DFT results

[B3LYP-D4/C-PCM with 12 explicit outer waters] [MoO2(H3SiO4)(OH)(H2O)2] dissolved in water, octahedral, singlet, ligand bound by 1 O, protonated at O ×3; ligand, in any protonation state: silicate: mean coordination bond length ⟨Mo–O_lig⟩ = 1.946 angstrom, ⟨r(Mo–O_oxo)⟩ = 1.717 angstrom, mean Mo–O(hydroxido) bond length = 1.894 angstrom, average molybdenum–water bond length = 2.335 angstrom, number of H-bonds donated to outer-shell waters = 6, number of H-bonds accepted from outer-shell waters = 7
[B3LYP-D4/C-PCM with 12 explicit outer waters] aqueous [MoO(O2)3]²⁻, roughly pentagonal bipyramidal, singlet, ligand bound by 6 O; ligand, in any protonation state: peroxide: mean coordination bond length ⟨Mo–O_lig⟩ = 1.997 angstrom, ⟨r(Mo–O_oxo)⟩ = 1.697 angstrom, number of H-bonds donated to outer-shell waters = 0.00, number of H-bonds accepted from outer-shell waters = 7